Calculated properties

| Crystal | Theory | Remark | Result |
|---|---|---|---|
| a single Zr adatom at a B step (with a triangular microfacet) of Hf(0001) | transition-state theory on PBEsol | the same calculation in r2SCAN+rVV10 missed its lab check on barriers; the saddle is unconfirmed; only a scale, as the barrier is under 3 kT | edge-diffusion jump rate per path along the base of the step at 250 °C 9.8e+10 s⁻¹; edge-diffusion jump rate per path along the base of the step at 400 °C 1.9e+11 s⁻¹ |
| single Cu atom adsorbed at a close-packed step of Nb(110) | transition-state theory on r2SCAN+rVV10 with PBEsol's prefactor | this method missed its lab check on barriers; the program warned about an electronic state; the slab's magnetism may be an artefact | edge-diffusion jump rate per path along the base of the step at 25 °C 4e+06 s⁻¹; edge-diffusion jump rate per path along the base of the step at 100 °C 5.8e+07 s⁻¹; edge-diffusion jump rate per path along the base of the step at 250 °C 1.2e+09 s⁻¹; edge-diffusion jump rate per path along the base of the step at 400 °C 6.7e+09 s⁻¹ |
| lone Hf adatom on stepped Al(111) at the B step (triangular microfacet) | transition-state theory on RPBE with r2SCAN+rVV10's prefactor | the same calculation in r2SCAN+rVV10 missed its lab check on barriers; the adatom is metastable, as it's lower once it enters or rearranges the surface; the prefactor is assumed, and may be tenfold off | edge-diffusion jump rate per path along the base of the step at 25 °C 1.5e+09 s⁻¹; edge-diffusion jump rate per path along the base of the step at 100 °C 6.3e+09 s⁻¹; edge-diffusion jump rate per path along the base of the step at 250 °C 3.2e+10 s⁻¹; edge-diffusion jump rate per path along the base of the step at 400 °C 7.9e+10 s⁻¹ |
| lone Ti adatom at a square-microfaceted A step on Mg(0001) | transition-state theory on r2SCAN+rVV10 | this method missed its lab check on barriers; the search for paths was incomplete; the adatom is metastable, as it's lower once it enters or rearranges the surface; a saddle lies slightly off the traced path | edge-diffusion jump rate per path along the base of the step at 25 °C 2.1e+07 s⁻¹; edge-diffusion jump rate per path along the base of the step at 100 °C 2.3e+08 s⁻¹; edge-diffusion jump rate per path along the base of the step at 250 °C 3.4e+09 s⁻¹; edge-diffusion jump rate per path along the base of the step at 400 °C 1.6e+10 s⁻¹ |
| single Ti adatom at a B-type step on Ti(0001) | transition-state theory on RPBE with PBEsol's prefactor | the same calculation in r2SCAN+rVV10 missed its lab check on barriers; functionals disagree on its spin; only a scale, as the barrier is under 3 kT | edge-diffusion jump rate per path along the base of the step at 400 °C 1.8e+11 s⁻¹ |
| single W atom adsorbed at a close-packed step of V(110) | transition-state theory on RPBE with PBEsol's prefactor | the same calculation in r2SCAN+rVV10 missed its lab check on barriers; the adatom is metastable, as it's lower once it enters or rearranges the surface | edge-diffusion jump rate per path along the base of the step at 25 °C 4.2e+06 s⁻¹; edge-diffusion jump rate per path along the base of the step at 100 °C 5.6e+07 s⁻¹; edge-diffusion jump rate per path along the base of the step at 250 °C 1.1e+09 s⁻¹; edge-diffusion jump rate per path along the base of the step at 400 °C 5.6e+09 s⁻¹ |
| a single Fe adatom at a close-packed step of Cu(100) | transition-state theory on RPBE with r2SCAN+rVV10's prefactor | the same calculation in r2SCAN+rVV10 missed its lab check on barriers | edge-diffusion jump rate per path along the base of the step at 25 °C 2.2e+07 s⁻¹; edge-diffusion jump rate per path along the base of the step at 100 °C 2.3e+08 s⁻¹; edge-diffusion jump rate per path along the base of the step at 250 °C 3.4e+09 s⁻¹; edge-diffusion jump rate per path along the base of the step at 400 °C 1.5e+10 s⁻¹ |
| lone Sb adatom at a square-microfaceted A step on Re(0001) | transition-state theory on RPBE with r2SCAN+rVV10's prefactor | the same calculation in r2SCAN+rVV10 missed its lab check on barriers | edge-diffusion jump rate per path along the base of the step at 25 °C 0.044 s⁻¹; edge-diffusion jump rate per path along the base of the step at 100 °C 27 s⁻¹; edge-diffusion jump rate per path along the base of the step at 250 °C 41000 s⁻¹; edge-diffusion jump rate per path along the base of the step at 400 °C 2.4e+06 s⁻¹ |